First-principles data

4H-SiC (P63mc) with Ti on 6.25% of the C sites (3.0×10²¹ cm⁻³) (periodic array of neutral dopants, site beside 4 Si (quasi-cubic), at the undoped r2SCAN lattice, site symmetry m, no spin-orbit coupling) was studied in HSE06 on r2SCAN geometries (remark: not checked against measurements; the structure may be peculiar to so small a cell; the conduction band edge is ill-defined), where its shift on doping of the lowest level into which the conduction band edge splits equals -1.463 eV, its spectral weight of the lowest level into which the conduction band edge splits equals 9 %, its shift on doping of the second-lowest level into which the conduction band edge splits equals -0.170 eV, its spectral weight of the second-lowest level into which the conduction band edge splits equals 24 %, its shift on doping of the third-lowest level into which the conduction band edge splits equals -0.085 eV and its spectral weight of the third-lowest level into which the conduction band edge splits equals 17 %.
Within r²SCAN, InAs (space group F-43m) doped with 5.6×10²⁰ cm⁻³ Cl occupying 3.12% of the As sublattice (periodic array of neutral dopants, at the undoped r2SCAN+rVV10 lattice, site symmetry mm2, no spin-orbit coupling) (remark: not checked against measurements; the host is distorted throughout the cell; the conduction band edge is ill-defined) is found to have a shift on doping of the lowest level into which the conduction band edge splits of -0.719 eV, a spectral weight of the lowest level into which the conduction band edge splits of 23 %, a shift on doping of the second-lowest level into which the conduction band edge splits of -0.129 eV, a spectral weight of the second-lowest level into which the conduction band edge splits of 10 %, a shift on doping of the third-lowest level into which the conduction band edge splits of 0.311 eV and a spectral weight of the third-lowest level into which the conduction band edge splits of 57 %.
Within TASK on r2SCAN+rVV10 geometries, 2H-WSe2 (P63/mmc) with O on 6.25% of the Se sites (2.0×10²¹ cm⁻³) (bulk layered crystal, periodic array of neutral dopants, at the undoped r2SCAN+rVV10 lattice, no spin-orbit coupling) (remark: not checked against measurements) is found to have a shift on doping of the lowest level into which the conduction band edge splits of 0.066 eV, a spectral weight of the lowest level into which the conduction band edge splits of 53 %, a shift on doping of the second-lowest level into which the conduction band edge splits of 0.122 eV, a spectral weight of the second-lowest level into which the conduction band edge splits of 15 %, a shift on doping of the third-lowest level into which the conduction band edge splits of 0.274 eV and a spectral weight of the third-lowest level into which the conduction band edge splits of 20 %.
2H-WS2 (P63/mmc) with Tc on 4.17% of the W sites (7.7×10²⁰ cm⁻³) (bulk layered crystal, periodic array of neutral dopants, at the undoped r2SCAN+rVV10 lattice, site symmetry mm2, no spin-orbit coupling) was studied in LAK on r2SCAN+rVV10 geometries (remark: not checked against measurements; another form is close in energy, and other methods may prefer it; the conduction band edge is ill-defined), where its shift on doping of the lowest level into which the conduction band edge splits (minority spin) equals -0.203 eV, its spectral weight of the lowest level into which the conduction band edge splits (minority spin) equals 20 %, its shift on doping of the second-lowest level into which the conduction band edge splits (minority spin) equals -0.082 eV, its spectral weight of the second-lowest level into which the conduction band edge splits (minority spin) equals 15 %, its shift on doping of the third-lowest level into which the conduction band edge splits (minority spin) equals 0.007 eV and its spectral weight of the third-lowest level into which the conduction band edge splits (minority spin) equals 40 %.
BAs (F-43m) with O on 3.12% of the As sites (1.1×10²¹ cm⁻³) (periodic array of neutral dopants, at the undoped r2SCAN lattice, site symmetry mm2, no spin-orbit coupling) was studied in TASK on r2SCAN geometries (remark: not checked against measurements; another form is close in energy, and other methods may prefer it), where its shift on doping of the lowest level into which the conduction band edge splits (minority spin) equals -0.218 eV, its spectral weight of the lowest level into which the conduction band edge splits (minority spin) equals 37 %, its shift on doping of the second-lowest level into which the conduction band edge splits (minority spin) equals 0.091 eV, its spectral weight of the second-lowest level into which the conduction band edge splits (minority spin) equals 23 %, its shift on doping of the third-lowest level into which the conduction band edge splits (minority spin) equals 0.415 eV and its spectral weight of the third-lowest level into which the conduction band edge splits (minority spin) equals 35 %.
Within HSE06 on r2SCAN+rVV10 geometries, 2H-WS2 (P63/mmc) with Sb on 6.25% of the S sites (2.3×10²¹ cm⁻³) (bulk layered crystal, periodic array of neutral dopants, at the undoped r2SCAN+rVV10 lattice, no spin-orbit coupling) (remark: not checked against measurements; its carriers are neither clearly free nor bound) is found to have a shift on doping of the lowest level into which the conduction band edge splits (minority spin) of -0.030 eV, a spectral weight of the lowest level into which the conduction band edge splits (minority spin) of 55 %, a shift on doping of the second-lowest level into which the conduction band edge splits (minority spin) of 0.027 eV, a spectral weight of the second-lowest level into which the conduction band edge splits (minority spin) of 20 %, a shift on doping of the third-lowest level into which the conduction band edge splits (minority spin) of 0.124 eV and a spectral weight of the third-lowest level into which the conduction band edge splits (minority spin) of 18 %.
Within HSE06 on r2SCAN geometries, Zn-substituted 3C-SiC (F-43m) at a doping level of 3.0×10²¹ atoms/cm³ (6.25% of C lattice positions) (periodically repeated neutral dopants, lattice constants fixed at the undoped r2SCAN values, no SOC) (remark: not checked against measurements) is found to have a shift on doping of the lowest level into which the conduction band edge splits (minority spin) of -0.147 eV, a spectral weight of the lowest level into which the conduction band edge splits (minority spin) of 28 %, a shift on doping of the second-lowest level into which the conduction band edge splits (minority spin) of 0.339 eV and a spectral weight of the second-lowest level into which the conduction band edge splits (minority spin) of 63 %.
4H-SiC (P63mc) with In on 0.781% of the C sites (3.8×10²⁰ cm⁻³) (periodic array of neutral dopants, site beside 4 Si (hexagonal), at the undoped r2SCAN lattice, site symmetry 3m, no spin-orbit coupling) was studied in r²SCAN (remark: not checked against measurements; another form is close in energy, and other methods may prefer it), where its shift on doping of the lowest level into which the conduction band edge splits (majority spin) equals -0.078 eV, its spectral weight of the lowest level into which the conduction band edge splits (majority spin) equals 27 %, its shift on doping of the second-lowest level into which the conduction band edge splits (majority spin) equals 0.024 eV and its spectral weight of the second-lowest level into which the conduction band edge splits (majority spin) equals 66 %.
Within TASK on r2SCAN geometries, ZnTe (space group F-43m) doped with 5.6×10²⁰ cm⁻³ In occupying 3.12% of the Zn sublattice (periodically repeated neutral impurity, at the pure host's r2SCAN+rVV10 lattice constants, SOC not included) (remark: not checked against measurements; the conduction band edge is ill-defined) is found to have a shift on doping of the lowest level into which the conduction band edge splits (minority spin) of -0.331 eV, a spectral weight of the lowest level into which the conduction band edge splits (minority spin) of 22 %, a shift on doping of the second-lowest level into which the conduction band edge splits (minority spin) of 0.006 eV and a spectral weight of the second-lowest level into which the conduction band edge splits (minority spin) of 75 %.